Simulation summary

SevenNet-0 (machine-learned potential) gives a neutral Al vacancy defect (Vac_Al) in ordered Sc₀.₅Al₀.₅N (space group Pna2₁) (32-atom cell, from the pure elements) a formation enthalpy of 8.47 eV.
r²SCAN gives a neutral Hf vacancy defect (Vac_Hf) (site 1 of 2) in ordered Hf₀.₇₅Zr₀.₂₅O₂ (space group Amm2) (24-atom cell) a total magnetization of the cell of 4 Bohr magnetons and a maximum local spin moment of 0.728 Bohr magnetons.
GGA-PBEsol gives the CuAl₇ (110) surface (space group Pmmm) (4.6 Å film) a γ_surf of 0.95 J/m^2.
r²SCAN gives Al-site Cd (Cd_Al) in LiAlSi (space group P4/nmm) (25% Cd) a DOS within ~0.4 eV of EF of 0.200 states/eV per atom.